Calculated properties

Meep, on r2SCAN+rVV10 run on HgTaSe2 (P-6m2, No. 187), gap: HSE06 finished: mask ΔBF between two pitches = 6.4 nm, dense-line contrast of the mask = 95.3 %
an index that was given by hand run on LaIr3B2 (P6/mmm, No. 191), gap: HSE06 (remark: with an index that was given by hand) finished: mask ΔBF between two pitches = 5.9 nm, absorber thickness for OD = 3 at λ = 193 nm = 40 nm, dense-line contrast of the mask = 94.1 %, Re(ñ) of the film at 193 nm = 2.15, extinction coefficient κ of the film at a wavelength of 193 nm = 2.60
Meep, on PBEsol run on Hf2IrAl3 (P6_3/mmc, No. 194), gap: HSE06 finished: mask ΔBF between two pitches = 6.4 nm, dense-line contrast of the mask = 94.9 %
Meep, on r2SCAN with the gap of HSE06 run on Rh3Ir5Sb8Se6S2 (R3), gap: HSE06 finished: mask ΔBF between two pitches = 7.9 nm, dense-line contrast of the mask = 92.8 %
Meep, on r2SCAN run on Ba4Pb3Ti4Nb4O24 (P-43m), gap: HSE06 finished: mask ΔBF between two pitches = 7.0 nm, dense-line contrast of the mask = 99.5 %
an index that was given by hand run on Nb8W6O7 (P4/mmm, No. 123), gap: HSE06 (remark: with an index that was given by hand) finished: mask ΔBF between two pitches = 5.1 nm, absorber thickness for OD = 3 at λ = 193 nm = 42 nm, dense-line contrast of the mask = 95.8 %, Re(ñ) of the film at 193 nm = 2.44, extinction coefficient κ of the film at a wavelength of 193 nm = 2.44
Meep, on r2SCAN run on MnCoSn (Cmcm, No. 63), gap: HSE06 finished: mask ΔBF between two pitches = 8.5 nm, dense-line contrast of the mask = 93.5 %
Meep, on r2SCAN+U with the gap of HSE06 run on CsFeF6 (R-3, No. 148), gap: HSE06 finished: mask ΔBF between two pitches = 9.7 nm, dense-line contrast of the mask = 100 %
Meep, on r2SCAN with the gap of HSE06 run on InTi2O5 (C2/m, No. 12), gap: HSE06 finished: mask ΔBF between two pitches = 6.3 nm, dense-line contrast of the mask = 99.1 %
an index that was given by hand run on CaSc4Rh5 (P4/mmm, No. 123), gap: HSE06 (remark: with an index that was given by hand) finished: mask ΔBF between two pitches = 5.9 nm, absorber thickness for OD = 3 at λ = 193 nm = 48 nm, dense-line contrast of the mask = 95.3 %, Re(ñ) of the film at 193 nm = 2.00, extinction coefficient κ of the film at a wavelength of 193 nm = 2.20
Meep, on r2SCAN+rVV10 with the gap of HSE06 run on AgBi8Cu7O8Se2S6 (Pm, No. 6), gap: HSE06 finished: mask ΔBF between two pitches = 6.4 nm, dense-line contrast of the mask = 98.3 %